Compound & Space group & Case & Functional & Remark & Result \\
\hline
Mo₅Nb₂Ta & I4/mmm & - & PBEsol & - & DOS near EF (about ±0.4 eV) 0.568 states/eV per atom \\
Cu₄Pd₈La & C2/m & Pd-site Cd (12-fold site), 1 in 16 & r²SCAN+SOC & - & DOS near EF (about ±0.4 eV) 0.450 states/eV per atom \\
PdVTa₄ & Amm2 & - & optPBE-vdW & - & DOS near EF (about ±0.4 eV) 0.989 states/eV per atom; formation energy referenced to the Cmmm phases of V₅Pd and Ta₅Pd 11.16 meV/atom \\
D88 Zr₅Si₃ & - & - & HSE12s+SOC & - & DOS near EF (about ±0.4 eV) 0.395 states/eV per atom \\
PdRhFe₂ & P4/mmm & Pd-site In, 1 in 8 & HSE12 & - & DOS near EF (about ±0.4 eV) 0.301 states/eV per atom; M_tot per cell 0.001 μB; largest local spin magnetic moment μ_spin 3.592 μB \\
Pd₃CoLa₄Ge₄N₄ & I-42m & - & r2SCAN & - & DOS near EF (about ±0.4 eV) 0.359 states/eV per atom; formation energy referenced to the P4/nmm phases of LaPdGeN and LaCoGeN 0.381 meV/atom \\
Pt & I4/mmm & Lu substituting for Pt, 1 in 36 & HSE12s & - & DOS near EF (about ±0.4 eV) 1.050 states/eV per atom \\
IrNbTa₂ & P4₂/mmc & - & r²SCAN+SOC & - & DOS near EF (about ±0.4 eV) 0.555 states/eV per atom \\
NbCs₂ClI₅ & I4mm & Cl-site F, 1 in 4 & HISS & - & DOS near EF (about ±0.4 eV) 0.286 states/eV per atom \\
NiAs-type SnIr & P6₃/mmc & Ir-site Sb, 16.7% Sb & r²SCAN+D3(BJ)-ATM & - & DOS near EF (about ±0.4 eV) 0.452 states/eV per atom \\
TiCr2 & Fd-3m & Mo substituting for Cr, 1 in 16 & PBEsol & - & DOS near EF (about ±0.4 eV) 0.681 states/eV per atom \\
Cu₄Y₃Ge₄ & Immm & - & PBEsol & - & DOS near EF (about ±0.4 eV) 0.240 states/eV per atom \\
VTaGe & Pnma & vanadium-site Zr, 12.5% Zr & vdW-DF2 & - & DOS near EF (about ±0.4 eV) 0.456 states/eV per atom \\
FeTlO3 & R-3 & - & HSE06 & not the ground state & DOS near EF (about ±0.4 eV) 0.245 states/eV per atom; electron spin polarization in an energy window around EF 30.54 %; largest local spin magnetic moment μ_spin 2.863 μB \\
Fe5Si3 & P63/mcm & Pt substituting for Fe (15-fold site), 1 in 20 & r2SCAN & - & DOS near EF (about ±0.4 eV) 0.613 states/eV per atom; electron spin polarization in an energy window around EF -56.47 %; M_tot per cell 35.6 μB; largest local spin magnetic moment μ_spin 2.368 μB \\
Pt2AgSe4 & I41/amd & S substituting for Se, 1 in 16 & LDA & - & DOS near EF (about ±0.4 eV) 0.440 states/eV per atom \\
Al₆Ga₂N₇P & P3m1 & neutral Al-on-Ga antisite (next to 4 N), 48-atom cell & r2SCAN & - & DOS near EF (about ±0.4 eV) 0.055 states/eV per atom \\
MgIrCu2 & P4/mmm & - & PBEsol & - & DOS near EF (about ±0.4 eV) 0.491 states/eV per atom \\
Al₂Ru₅Ta₂Ti & P4/mmm & Ru-site Fe (next to 8 Al), 10% Fe & LDA & - & DOS near EF (about ±0.4 eV) 0.541 states/eV per atom \\
1T-VSe2 & P-3m1 & Si substituting for Se, 1 in 18 & r²SCAN+D3(BJ) & - & DOS near EF (about ±0.4 eV) 0.543 states/eV per atom; electron spin polarization in an energy window around EF 57.59 %; M_tot per cell 8.989 μB; largest local spin magnetic moment μ_spin 1.441 μB \\
V₃TaTe₈ & P-6m2 & - & rVV10 & - & DOS near EF (about ±0.4 eV) 0.663 states/eV per atom; electron spin polarization in an energy window around EF -5.48 %; largest local spin magnetic moment μ_spin 1.045 μB \\
AgPt₂S₄ & I4₁/amd & S-site Br, 1 in 16 & r²SCAN+rVV10+SOC & - & DOS near EF (about ±0.4 eV) 0.403 states/eV per atom \\
ZnAu₂MgBa & C2 & - & PBEsol & - & DOS near EF (about ±0.4 eV) 0.466 states/eV per atom \\
Al₄IrCaSi₂ & P4/mmm & Si-site In, 1 in 8 & SG4 & - & DOS near EF (about ±0.4 eV) 0.237 states/eV per atom \\
Al₄Rh₃ & R-3m & neutral missing Rh atom (11-fold site), 28-atom cell & r2SCAN & - & DOS near EF (about ±0.4 eV) 0.350 states/eV per atom \\
TiHf₃N₄ & C2/m & N-site O (site 1 of 5), 1 in 24 & PBEsol & - & DOS near EF (about ±0.4 eV) 0.360 states/eV per atom \\
Sn₂Ni₃Sc₂ & R3m & - & PBEsol & - & DOS near EF (about ±0.4 eV) 0.665 states/eV per atom \\
Zn₂Ag₃La & P6/mmm & neutral missing Ag atom, 36-atom cell & LDA & - & DOS near EF (about ±0.4 eV) 0.556 states/eV per atom \\
Pt₄Rh & R-3m & Pt-site Pd (next to 12 Pt), 1 in 28 & r²SCAN+D3(BJ)-ATM & - & DOS near EF (about ±0.4 eV) 1.487 states/eV per atom \\
AlNiPdRh & F-43m & Ni-site Zn, 1 in 8 & r²SCAN+rVV10 & - & DOS near EF (about ±0.4 eV) 0.617 states/eV per atom; electron spin polarization in an energy window around EF -60.84 %; largest local spin magnetic moment μ_spin 0.893 μB \\
Ni₄PtMn₃ & Cmmm & - & LDA & - & DOS near EF (about ±0.4 eV) 1.175 states/eV per atom; electron spin polarization in an energy window around EF 26.58 %; largest local spin magnetic moment μ_spin 3.277 μB \\
CuBa₂O₃ & Immm & Cu-site Bi, 20% Bi & PBEsol & doubtful: the cells may differ in a second way, such as a distortion that only some of them made, so their differences needn't come from the stated change & DOS near EF (about ±0.4 eV) 0.194 states/eV per atom \\